First-principles data

beta-Si3N4 (P63/m), B incorporated on the Si sublattice (B_Si), q = -1, defect density 1×10²⁰ cm⁻³, without phonon-carrier scattering, orientational average by PBEsol (partly with r²SCAN force constants) + T-matrix and Boltzmann transport (remark: the same calculation in r2SCAN missed its lab check on dopants that give free carriers; this method makes the pure crystal's conductivity far too high) => lattice thermal conductivity κ_L at 300 K in the mass-only approximation for defect scattering 147 W/m-K